First-principles data

Task: estimate the PET-OMAD-S (machine-learned potential) result for NbWB2 (Amm2).
Answer: volume 10.7 Å³/atom

Q: What does PET-OMat-S (machine-learned potential) give for Co6BGa2 (P-62m)?
A: The elastic constant C44 is 111.7 GPa, the Poisson's ratio (Hill average) is 0.339, the longitudinal speed of sound in a polycrystal is 5.501 km/s, the transverse speed of sound in a polycrystal is 2.718 km/s and the elastic Debye temperature is 408.9 K.

Q: What does MACE-MPA-0 (machine-learned potential) give for GaAl4P5 (I-4m2)?
A: The elastic constant C44 is 60.43 GPa, the Poisson's ratio (Hill average) is 0.296, the Vickers hardness (empirical estimate) is 6.596 GPa, the longitudinal speed of sound in a polycrystal is 7.525 km/s, the transverse speed of sound in a polycrystal is 4.050 km/s and the elastic Debye temperature is 490.0 K.

Task: estimate the SevenNet-l3i5 (machine-learned potential) result for KCeRu2O6 (P4/mmm).
Answer: lowest optical phonon at the zone centre (negative if imaginary) -38.03 cm⁻¹

Task: estimate the SevenNet-0 (machine-learned potential) result for Mg2HgMnTe4 (P3m1) (remark: not the ground state; without LO-TO splitting).
Answer: highest zone-center phonon frequency 246 cm-1

Task: estimate the r²SCAN result for TaCr2AlC2 (P63/mmc).
Answer: formation energy -0.36 eV/atom

Q: What does HSE give for CrMnAs2 (Pmn21) (+1% biaxial strain in the (100) plane) (remark: doubtful: it relaxed to a cell whose proportions differ from the given one's by over 8%)?
A: The computed band gap is 0.00 eV.

Q: What does r2SCAN+rVV10 give for SnSb2Te4 (R-3m) (+0.75% uniaxial strain along [1-100])?
A: The computed band gap is 0.35 eV.

Task: estimate the WC result for CrAu3 (P63/mmc) (spins up-up-down-down).
Answer: net magnetic moment 0.00 μB/atom

Task: estimate the HSE result for Ag2NiGeSe4 (Pmn21) (remark: doubtful: it relaxed to a cell whose proportions differ from the given one's by over 8%).
Answer: volume 23.8 Å³/atom

Task: estimate the HSE result for Ta4Os2NiPdSn4 (I-4) (+3% biaxial strain in the (001) plane, other dimensions held) (remark: doubtful).
Answer: hole mass (harmonic mean over directions) 0.869 m_e

Task: estimate the HLE16 result for LaY5Sc2O12 (P1) (remark: doubtful).
Answer: computed smallest direct gap 2.777 eV